Simulation summary

We ran r2SCAN+rVV10 on C5H11NO5 (Cc, No. 9) and found that its electron effective mass is 7.60 m_e.